DFT results

Crystal; Space group; Case; Functional; Remark; Result
zinc-blende GaSb; F-43m; Sb vacancy adjacent to a Si-for-Sb substitution (VSb–SiSb); r²SCAN; Si_Sb–v_Sb can rearrange into a lower defect; transition level ε(2+/0) measured from the VBM -0.14 eV
β-SiB3; -; (011) surface plane, outermost layer 2 B, subsurface SiB3; r²SCAN; -; outward relaxation of surface B atoms relative to the slab center -0.07 Å
tetragonal CdCu2GeSe4; -; Tm-for-Cd substitution (TmCd); HSE06; 4f levels left out; "transition level ε(+/0) measured from the VBM 0.85 eV; transition level ε(+/0) measured down from the CBM 0.00 eV"
Y0.5Ca0.5Ge; Cmcm; statistically disordered mixed crystal; r²SCAN; -; ΔH_f -0.8 eV per atom
GaIn3P4; P-43m; P antisite on the Ga site (PGa); r2SCAN with HSE06 band edges; -; "unpaired electron number in the q = +2 state 0.00; unpaired electron number in the q = +1 state 1; unpaired electron number in the q = 0 state 0.00"
SmKF4; Pnma; (001) surface plane, outermost layer K, subsurface F, from the bulk band edges; r²SCAN; 4f levels left out; ionization potential (IP) 7.0 eV
CuIn2PSe2; I-4m2; neutral P vacancy, P-rich; r2SCAN+rVV10; -; formation energy before relaxation 2.81 eV
alpha-SnSe; Pnma; (011) surface plane, outermost layer Sn, subsurface Se; r2SCAN+rVV10; -; half the trace of the surface stress tensor (tensile positive) 0.2 N/m
WSn2O5; P21/c; (110) surface plane, outermost layer SnO, subsurface O, a half layer of Sn2O2 and SnWO, from the bulk band edges; HSE06; -; electron affinity (EA) 3.3 eV
HgAg2GeS4; Pc; neutral Ge vacancy (VGe), Ge-rich; r²SCAN; -; E_form 3.3 eV
monoclinic HfO2; -; S-for-O substitution adjacent to a Ca-for-Hf substitution (SO–CaHf); HSE06; -; "metastable transition level ε(0/-) measured from the VBM 3.20 eV; metastable transition level ε(0/-) measured down from the CBM 2.49 eV; metastable transition level ε(-/2-) measured from the VBM 2.23 eV; metastable transition level ε(-/2-) measured down from the CBM 3.45 eV"
half-Heusler RuNbSb; -; N-for-Sb substitution (NSb), in the growth that favours it most; r2SCAN with HSE06 band edges; -; formation energy with the Fermi level at midgap 6.35 eV
NbMg2LaN4; Pmn21; La vacancy (VLa); r2SCAN with HSE06 band edges; further charges may be stable; "transition level ε(2-/3-) measured from the VBM 1.39 eV; transition level ε(2-/3-) measured down from the CBM 2.12 eV"
wurtzite GaN; -; interstitial H atom adjacent to a N vacancy (H_i–V_N); HSE06; -; "pair binding energy for n-type limit, E_F = E_c (positive = bound) 1.78 eV; pair binding energy for neutral defects (positive = bound) 2.51 eV"
SnSr2O4; Cmce; Li-for-Sr substitution (LiSr), in the growth that favours it most; r2SCAN with HSE06 band edges; -; "E_form at the VBM (q = +1) 1.95 eV; E_form at the VBM (q = 0) 2.24 eV; E_form at the VBM (q = -1) 3.41 eV"
rock-salt SrS; -; vacancy-mediated Sr self-diffusion, doubly negative; r²SCAN; not checked against measurements; migration barrier for the shortest hop (4.27 Å) 1.91 eV
OsInCa2O6; P21/c; (010) surface plane, outermost layer O, subsurface O; r²SCAN; -; outward relaxation of surface O atoms relative to the slab center -0.24 Å
Al4Ru5Ge; P4/mmm; (001) surface plane, outermost layer a half layer of Ge, subsurface Ru; r²SCAN; -; half the trace of the surface stress tensor (tensile positive) 0.9 N/m
In3AlAs4; P-43m; As on Al's site, in the growth that favours it most; r2SCAN+rVV10 with HSE06 band edges; -; "E_form at the VBM (q = +2) 0.40 eV; E_form at the VBM (q = +1) 0.74 eV; E_form at the VBM (q = 0) 1.47 eV; E_form at the VBM (q = -1) 3.21 eV"
MgB12C2; Imma; (011) surface, ending in 2 B over Mg, from the bulk band edges; HSE06; -; ionization potential (IP) 5.8 eV
Ni3GeS4; C2; (111) surface plane, outermost layer S, subsurface 3 S, from the bulk band edges; r²SCAN; -; electron affinity (EA) 5.8 eV
monoclinic ZrO2; P21/c; P-for-O substitution (PO), site 4e at 0.43 0.17 0.66; HSE06; further charges may be stable; "transition level ε(3+/+) measured from the VBM 3.01 eV; transition level ε(3+/+) measured down from the CBM 2.25 eV; transition level ε(+/-) measured from the VBM 3.52 eV; transition level ε(+/-) measured down from the CBM 1.73 eV"
AlPS4; P-42c; Cl-for-S substitution (ClS); r2SCAN+rVV10 with HSE06 band edges; -; "transition level ε(+/0) measured from the VBM 1.10 eV; transition level ε(+/0) measured down from the CBM 2.63 eV; transition level ε(0/-) measured from the VBM 2.01 eV; transition level ε(0/-) measured down from the CBM 1.71 eV"
CaCuRhSi2; I4/mmm; random alloy; r²SCAN; -; average volume per atom 16 Å³ per atom
In4Au3La; P4/mmm; (001) surface plane, outermost layer Au, subsurface 2 In; r²SCAN; -; vacuum work function 4.6 eV
theta-Al2O3; -; Mg-for-Al substitution adjacent to a F-for-O substitution (MgAl–FO); r²SCAN; -; "pair binding energy for (F_O–Mg_Al)⁰ formed from F_O⁺ + Mg_Al⁻ (positive = bound) 0.97 eV; pair binding energy for (F_O–Mg_Al)²⁻ formed from F_O⁻ + Mg_Al⁻ (positive = bound) 0.26 eV"
L12 ZrPt3; Pm-3m; (110) surface, ending in half a plane of ZrPt over 2 Pt; r²SCAN; -; surface energy γ 2.3 J m⁻²
La2NiRuO6; P21/c; (001) surface, ending in 2 O over NiRu, from the bulk band edges; r²SCAN; -; electron affinity (EA) 4.6 eV
YPtAl2; Cmcm; (001) surface, ending in Al over YPt; r²SCAN; -; surface energy γ 1.7 J m⁻²
Sn3PdBa; I4mm; (101) surface plane, outermost layer Sn, subsurface Pd; r²SCAN; -; vacuum work function 4.5 eV
C18H6F6N2O4; P21/c; -; r2SCAN+rVV10; -; average volume per atom 10 Å³ per atom
V2LuO6; P-1; (100) surface plane, outermost layer O, subsurface O and V; r2SCAN+U; -; surface energy γ 0.8 J m⁻²